Computed values

Crystal & Space group & System & Method & Remark & Result \\
\hline
methylated amorphous SiO2 (a model of SiOCH), with 2.8 Si-CH3 and 1.4 OH per nm² & - & reaction O-H* + Ru(tmm)(CO)3 → O-Ru(CO)3(tmm·H)* (Ru(tmm)(CO)3 = tricarbonyl(trimethylenemethane)ruthenium) at a full inhibitor layer of butyltrihydroxysilane (bound by Si(nBu)(OH)3 → SiC4H11O3* + H*; 2.8 per nm²), less one molecule per cell,, 1.45 nm² cell, gas at 10 Pa & transition-state theory on HSE06-D3(BJ)//r²SCAN+rVV10 & not checked against measurements; a higher saddle may lie on the way; a surface atom is drawn up, over an unknown barrier; an unconfirmed saddle; one patch of a glass that a learned potential made; the slab may have a lower form; with estimated vibrations & Arrhenius activation energy of the reaction from the adsorbed state at 250 °C 1.89 eV; decadic logarithm of the rate coefficient in s⁻¹ for reaction out of the adsorbed state at 250 °C -5.2; log10 of the rate constant of the reverse reaction in s⁻¹ at 250 °C 1.4; log10(forward TOF / s⁻¹) at 250 °C, without the back reaction -11.8 \\
bare Ru(0001) & - & reaction Ru(EtCp)2 → C14H17Ru* + H* (by C-H scission; Ru(EtCp)2 = bis(ethylcyclopentadienyl)ruthenium), 1.01 nm² cell & optB88-vdW//r²SCAN+rVV10 & r2SCAN+rVV10 missed its lab check on barriers; a higher saddle may lie on the way; crowded by its periodic images & transition-state level, with the zero of energy at the separated reactants -1.67 eV \\
SiH$_{3}$CH$_{3}$* → CH$_{3}$* + SiH$_{3}$* on TiSi(210) (Si-term., b < c < a) & - & - & harmonic transition-state theory on rev-vdW-DF2 & this method missed its lab check on barriers & log10 of the forward rate constant in s⁻¹ at 200 °C 0.8; log10 of the forward rate constant in s⁻¹ at 300 °C 2.8; log10 of the forward rate constant in s⁻¹ at 400 °C 4.3; log10 k$_{b}$ (s⁻¹ per site, unit coverages) at 300 °C 6.4; log₁₀ of the surface reaction probability per collision from the gas phase at 300 °C -3.9 \\
CoSi2 & Fm-3m & free-standing 1.04 nm diameter [100] nanowire, 36 atoms per repeat, as Co12Si24 & RPBE on rescaled r²SCAN geometries & this method missed its lab check on elements' work functions & work function Φ 4.41 eV \\
rhombohedral LiNbO$_{3}$ & R3c, No. 161 & LiNbO$_{3}$-type, (0001)[2$\bar{1}$$\bar{1}$0] shear, other stress components relaxed & r2SCAN & - & shear stress based on instantaneous area at a shear strain γ of 14.8% 7.16 GPa; shear stress based on instantaneous area at a shear strain γ of 15.8% 7.12 GPa; shear stress based on instantaneous area at a shear strain γ of 17.5% 6.81 GPa \\
a stack of HfO2 on Si(001) & - & interface 2, the lower (001) face of Si against HfO2 & HSE06 & one small model of the interface; this method missed its lab check & valence band offset, E$_{VBM}$(Si) − E$_{VBM}$(a-HfO$_{2}$) 2.87 eV; conduction band edge offset between Si and amorphous HfO$_{2}$ (positive when the Si edge is lower) 1.56 eV \\
(Al, W)-codoped t-Hf$_{0.5}$Zr$_{0.5}$O$_{2}$ (P42/nmc) with dopants on 12.5% and 6.25% of cation sites, respectively & - & relaxed lattice parameters and positions (zero stress), one Hf$_{13}$Zr$_{13}$Al$_{4}$W$_{2}$O$_{64}$ SQS, no configurational averaging & r2SCAN & the same calculation in r2SCAN+rVV10 missed its lab check; the tetragonal cell is distorted, and is tetragonal only on average & average low-frequency dielectric constant at constant strain 32.1; smallest principal component of the clamped static dielectric tensor 18.3; second-largest principal static permittivity at constant strain 31.1; maximum principal static dielectric constant, strain-clamped 46.8 \\
amorphous In-Ga-Zn oxide (In:Ga:Zn = 2:1:1) & - & O atom (bonded to 1 In and 2 Ga; 3.26 Å from the defect) at interstitial H (charge -1; as H on metal; nearest metals Ga at 1.6 Å, In at 2.1 Å, Ga at 2.9 Å, Ga at 3.3 Å and Ga at 3.7 Å) & r2SCAN & such values missed their lab check; a learned potential made the glass; usually not the lowest form at this charge; includes a lasting rearrangement of the glass & ¹⁷O C_Q 4.67 MHz; quadrupolar asymmetry parameter η$_{Q}$ 0.68 \\
rhombohedral ZnInGaO$_{4}$ & R3m, No. 160 & Ge$_{\mathrm{Zn}}$ & DD-RSH-CAM & a further charge may be stable & q$_{max}$ (stable charge states) 2 e; lowest stable defect charge state 0.00 e \\
polar orthorhombic (Pca21) Hf0.5Zr0.5O2 with Al on 3.12% of the cation sites, Y on 3.12% of the cation sites and compensating vacancies on 1.56% of the O sites & - & stress-free, one quasi-random Hf15Zr15AlYO63 cell, uniform polarization reversal through the tetragonal structure & r²SCAN+rVV10 & this method missed its lab check; real films switch at far lower fields & intrinsic coercive field for forward switching, from the steepest slope of the energy path 9.8 MV/cm; intrinsic E$_{c}$ from the steepest slope of the path (backward) 8.7 MV/cm \\
Si & - & H$_{\mathrm{i}}$–Fe$_{\mathrm{i}}$ pair, charge +1, spin 1, about Cs symmetry, nucleus: Si with 4 Si at 2.34 to 2.53 Å and 1 Fe at 2.35 Å, 2.35 Å from the atom with the most spin & HSE06 & rough, as it's sensitive to the k-mesh; the isotropic part lacks core polarization & ²⁹Si Fermi contact term 35.5 MHz; anisotropic part b of the silicon-29 hyperfine interaction (where A∥ = a + 2b) 4.28 MHz \\
diamond-cubic Ge & Fd-3m & vacancy of Ge, at the measured lattice, charge -1, spin 1/2, about Cs symmetry, nucleus: Ge with 4 Ge at 2.45 to 2.47 Å, 4.2 Å from the atom with the most spin, mean of 2 alike & r²SCAN on HSE06 geometries & probably depends on the cell's size; sensitive to the k-mesh & N↑ − N↓ in the atom's Voronoi cell 0.035 electrons \\